According to r2SCAN+rVV10 with HSE06 band edges, Pnma BaH2(001) on I-42d AgInS2(101) has a valence offset (film less substrate) of -0.33 eV and a conduction offset (film less substrate) of 2.10 eV.
According to r2SCAN+rVV10 with HSE06 band edges, the Ca3VN3(010) (Cmcm)/RuP2(010) (Pnnm) interface has a valence offset (film less substrate) of 0.54 eV and a conduction offset (film less substrate) of 1.40 eV.
According to r2SCAN+rVV10 with HSE06 band edges, the GeS(001) (Pnma)/Si2N2O(110) (Cmc21) interface has a valence offset (film less substrate) of 1.83 eV and a conduction offset (film less substrate) of -3.13 eV.
At the r2SCAN+rVV10 with dielectric-dependent hybrid r2SCAN band edges level, the CdZnTe2(100) (P-4m2) [zincblende (110)]/HgCdTe2(112) (P-4m2) [zincblende (110)] interface, fit 4 (remark: not checked against measurements) shows a valence offset (film less substrate) of -0.22 eV and a conduction offset (film less substrate) of 1.09 eV.
At the r2SCAN+rVV10 with HSE06 band edges level, the CsCl(110) (Pm-3m)/BeF2(10-11) (P3121) interface shows a valence offset (film less substrate) of 5.31 eV and a conduction offset (film less substrate) of 0.83 eV.
According to r2SCAN+rVV10 with HSE06 band edges, Pm-3m SrTiO3(100) on Cm InGa3N4(010) [wurtzite (11-20)] has a valence offset (film less substrate) of -1.15 eV and a conduction offset (film less substrate) of 0.00 eV.
According to r2SCAN+rVV10 with HSE06 band edges, the Sr2In2O5(100) (Ima2)/GaSb(100) (F-43m) interface has a valence offset (film less substrate) of -1.30 eV and a conduction offset (film less substrate) of 0.39 eV.
According to r2SCAN+rVV10 with HSE06 band edges, the CdS(110) (F-43m)/MgF2(110) (P42/mnm) interface has a valence offset (film less substrate) of 4.97 eV and a conduction offset (film less substrate) of -2.55 eV.
At the r2SCAN+rVV10 with HSE06 band edges level, Pm-3m SrZrO3(100) on I41/amd BaCu2O2(001) shows a valence offset (film less substrate) of -1.02 eV and a conduction offset (film less substrate) of 1.24 eV.
At the r2SCAN+rVV10 with HSE06 band edges level, the Ba2TiO4(10-1) (P21/c)/TaRuSb(110) (F-43m) interface shows a valence offset (film less substrate) of -3.71 eV and a conduction offset (film less substrate) of 0.81 eV.
According to r2SCAN+rVV10 with HSE06 band edges, the GaP(110) (F-43m)/ZrCoBi(110) (F-43m) interface has a valence offset (film less substrate) of -0.21 eV and a conduction offset (film less substrate) of 0.70 eV.
At the r2SCAN+rVV10 with HSE06 band edges level, the PrSF(001) (P4/nmm)/Pb2OClF(010) (Cmme) interface (remark: 4f levels left out) shows a valence offset (film less substrate) of 0.51 eV and a conduction offset (film less substrate) of -0.75 eV.